DFT results

1. F1 Li1 O3 S1 (#12): PBEsol0 calculated electronic band gap 8.86 eV
2. rock-salt AlSb: OFR2 DOS within ~0.4 eV of EF 0.491 states/eV per atom
3. Sc2 Se1 Te2 (#9): revTPSS enthalpy of formation -1.40 eV/atom
4. Cu2MoBr6 (R-3): HSE06+D3(BJ) single-crystal elastic constant C44 6.78 GPa, maximum spin magnetic moment on a single atom 1.671 μB, Poisson's ratio (Hill) 0.314
5. Ba1 Se6 Ta2 (#162): DFT-LDA (remark: doubtful) average electron effective mass 0.27 m0
6. WCuPtNi (I-4m2): PET-OMat-S (machine-learned potential) enthalpy of formation -0.02 eV/atom
7. C3 Hf1 Si2 (#25): MS-B86bl calculated Eg (direct) 1.175 eV
8. Ba1 I10 La2 Sr1 (#5): r²SCAN average distance from Ba to its 10 nearest neighbors 3.779 Å, average distance from Sr to its 10 nearest neighbors 3.740 Å
9. CsRbGeBr4 (I4mm): HSEsol calculated Eg (direct) 1.679 eV
10. As1 Cu1 Si1 Te1 (#160): HSE DOS within ~0.2 eV of EF 0.157 states/eV per atom, Fermi-surface average of vF 4.199 10⁵ m/s
11. Cd1 Ga3 Sc2 (#156): r²SCAN enthalpy of formation -0.54 eV/atom
12. Lu2 N1 (#166): mBEEF calculated electronic band gap 0.00 eV
13. AsGa3N4 (R3m): PET-OMat-S (machine-learned potential) min. optical phonon freq. at Γ (imag. as negative) 45.15 cm-1
14. Rb2GeCl2Br4 (C2/m): r²SCAN average of the 6 shortest interatomic distances from the Ge site 2.436 Å
15. Nb2MoIr (Fm-3m): HSE calculated electronic band gap 0.00 eV
16. B4 Mo1 Ta2 (#71): r2SCAN+SOC volume 10.1 Å3/atom
17. Cu1 Sn1 Zr1 (#194): HSE calculated electronic band gap 0.00 eV
18. SiC2N4 (Pn-3m), at 4 GPa: GGA-PBEsol min. optical phonon freq. at Γ (imag. as negative) -150.7 cm-1, ⟨ε∞⟩ 2.624, directionally averaged long-wavelength refractive index 1.620, optical anisotropy Δn (ne − no) 0.000
19. Bi1 F4 K1 (#123): GGA-PBEsol incompressibility 61 GPa
20. Ag2 S2 Sr1 (#164): HSE volume 22.4 Å3/atom
21. Mn1 Pb1 Pd2 (#225): HSE DOS within ~0.2 eV of EF 0.339 states/eV per atom, DOS spin polarization near EF -1.78 %, maximum spin magnetic moment on a single atom 4.565 μB
22. Br6 Cu2 Sn1 (#148): rVV10 min. optical phonon freq. at Γ (imag. as negative) 46.09 cm-1
23. Al2 In1 N1 P2 (#44), ε_biax = +3% in the (001) plane, all other strains zero: PET-OMat-S (machine-learned potential) strain energy per atom 19.78 meV per atom, mean in-plane stress σ∥ (positive = tensile) 5.340 GPa
24. Al5 Bi2 P1 Sb2 (#160), -0.8% isotropic strain within the (0001) plane: PET-OMat-S (machine-learned potential) (remark: without LO-TO splitting) top zone-centre optical mode 404 cm-1